First-principles data

Calculations on Al₄ZrTiO₁₀ [Amm2, No. 38] with PBEsol yield a polycrystalline shear wave velocity of 4.702 km s⁻¹ and a θD from the mean sound velocity of 710.0 K.

Calculations on Na₂Li₂B₂O₅ [P1, No. 1] with MACE-MPA-0 (machine-learned potential) yield a polycrystalline shear wave velocity of 3.401 km s⁻¹ and a θD from the mean sound velocity of 513.2 K.